Task: estimate the PBEsol+DMFT result for the (001) surface of MoInO4 [P21/c] (3.6 Å film).
Answer: maximum long-time d-shell magnetic moment in the paramagnetic phase 0.835 μB and maximum instantaneous local moment of a d shell 1.638 μB

Q: What does PBEsol+DMFT give for a neutral O interstitial in NbWV2S8 [P3m1] (36-atom cell)?
A: The maximum long-time d-shell magnetic moment in the paramagnetic phase is 0.853 μB and the maximum instantaneous local moment of a d shell is 1.897 μB.

Q: What does PBEsol+DMFT give for Zr_Hf in HfCrPt₆ [P4/mmm] (substituted fraction x = 1/4)?
A: The maximum long-time d-shell magnetic moment in the paramagnetic phase is 3.784 μB and the maximum instantaneous local moment of a d shell is 3.967 μB.

Q: What does PBEsol+DMFT give for the (100) surface of TaCo4Ga3 [I4/mmm] (6.1 Å film)?
A: The maximum long-time d-shell magnetic moment in the paramagnetic phase is 0.426 μB, the maximum instantaneous local moment of a d shell is 1.483 μB and the QP mass enhancement is 1.601.

Q: What does PBEsol+DMFT give for Mn₂Rh₆B [Fm-3m]?
A: The maximum long-time d-shell magnetic moment in the paramagnetic phase is 3.951 μB and the maximum instantaneous local moment of a d shell is 4.064 μB.

Q: What does PBEsol+DMFT give for Fe_Pt (site 1 of 3) in Co₄Pt₅Zn [P4/mmm] (x_Fe = 20%)?
A: The maximum long-time d-shell magnetic moment in the paramagnetic phase is 2.268 μB and the maximum instantaneous local moment of a d shell is 2.598 μB.

Task: estimate the PBEsol+DMFT result for the (110) surface of RhPdGa [I4mm] (12.3 Å film).
Answer: maximum long-time d-shell magnetic moment in the paramagnetic phase 0.163 μB, maximum instantaneous local moment of a d shell 1.200 μB and QP mass enhancement 1.180

Task: estimate the PBEsol+DMFT result for a neutral Fe vacancy in FePt6Cu [Fm-3m] (32-atom cell) (remark: not the ground state).
Answer: maximum long-time d-shell magnetic moment in the paramagnetic phase 2.861 μB and maximum instantaneous local moment of a d shell 3.010 μB

Q: What does PBEsol+DMFT give for Al_Co⁰ (next to 12 Co) in Co₇Al [Fm-3m] (32 atoms/cell)?
A: The maximum long-time d-shell magnetic moment in the paramagnetic phase is 0.702 μB and the maximum instantaneous local moment of a d shell is 1.616 μB.

Q: What does PBEsol+DMFT give for Hf₂TiGa₂ [P4/mbm]?
A: The maximum long-time d-shell magnetic moment in the paramagnetic phase is 0.628 μB, the maximum instantaneous local moment of a d shell is 1.700 μB and the QP mass enhancement is 1.316.

Q: What does PBEsol+DMFT give for a (001) slab of Fe₈Sn [I4/mmm] (5.3 Å thick film)?
A: The maximum long-time d-shell magnetic moment in the paramagnetic phase is 2.443 μB and the maximum instantaneous local moment of a d shell is 2.689 μB.

Task: estimate the PBEsol+DMFT result for a neutral Zr vacancy (site 2 of 3) in HfZr3VN5 [I4mm] (50-atom cell) (remark: not the ground state).
Answer: maximum long-time d-shell magnetic moment in the paramagnetic phase 2.418 μB and maximum instantaneous local moment of a d shell 2.697 μB

Task: estimate the PBEsol+DMFT result for In_Pd (site 4 of 5) in TaFePd₁₄ [P4/mmm] (substituted fraction x = 1/28).
Answer: maximum long-time d-shell magnetic moment in the paramagnetic phase 2.959 μB and maximum instantaneous local moment of a d shell 3.066 μB

Task: estimate the PBEsol+DMFT result for TiCo [Pm-3m].
Answer: maximum long-time d-shell magnetic moment in the paramagnetic phase 0.423 μB and maximum instantaneous local moment of a d shell 1.626 μB

Task: estimate the PBEsol+DMFT result for La3Rh2NiSn3 [P-62m].
Answer: maximum long-time d-shell magnetic moment in the paramagnetic phase 0.049 μB, maximum instantaneous local moment of a d shell 1.176 μB and QP mass enhancement 1.077

Q: What does PBEsol+DMFT give for Ti_Sn in IrSn₂ [Fm-3m] (substituted fraction x = 1/16)?
A: The maximum long-time d-shell magnetic moment in the paramagnetic phase is 0.091 μB and the maximum instantaneous local moment of a d shell is 1.571 μB.

Task: estimate the PBEsol+DMFT result for Cr_Co⁰ in Mg₂CrCo₃S₈ [R-3m] (28 atoms/cell) (remark: not the ground state).
Answer: maximum long-time d-shell magnetic moment in the paramagnetic phase 3.088 μB and maximum instantaneous local moment of a d shell 3.302 μB

Task: estimate the PBEsol+DMFT result for a (101) slab of Rb₂NiBr₄Cl₂ [I4/mmm] (17.3 Å thick film).
Answer: maximum long-time d-shell magnetic moment in the paramagnetic phase 0.050 μB and maximum instantaneous local moment of a d shell 1.135 μB

Q: What does PBEsol+DMFT give for Ti₂Cr₂GaS₈ [Imm2]?
A: The maximum long-time d-shell magnetic moment in the paramagnetic phase is 3.000 μB and the maximum instantaneous local moment of a d shell is 3.248 μB.

Task: estimate the PBEsol+DMFT result for Mg substituting for Co in Co2AlSi2 [P-3m1] (1 in 12).
Answer: maximum long-time d-shell magnetic moment in the paramagnetic phase 0.071 μB and maximum instantaneous local moment of a d shell 1.299 μB

Q: What does PBEsol+DMFT give for MnGaGe [P4/nmm]?
A: The maximum long-time d-shell magnetic moment in the paramagnetic phase is 2.399 μB and the maximum instantaneous local moment of a d shell is 2.895 μB.

Task: estimate the PBEsol+DMFT result for Ir_Rh in RhAsS [Pca2₁] (substituted fraction x = 1/8).
Answer: maximum long-time d-shell magnetic moment in the paramagnetic phase 0.044 μB and maximum instantaneous local moment of a d shell 1.159 μB

Q: What does PBEsol+DMFT give for Mn_Cr (site 2 of 2) in CaCr₂Se₄ [P2/m] (substituted fraction x = 1/8)?
A: The maximum long-time d-shell magnetic moment in the paramagnetic phase is 4.157 μB and the maximum instantaneous local moment of a d shell is 4.251 μB.

Q: What does PBEsol+DMFT give for In_Sn (site 1 of 3) in TiFe₆Sn₆ [P6/mmm] (substituted fraction x = 1/18) (remark: not the ground state)?
A: The maximum long-time d-shell magnetic moment in the paramagnetic phase is 1.679 μB and the maximum instantaneous local moment of a d shell is 2.258 μB.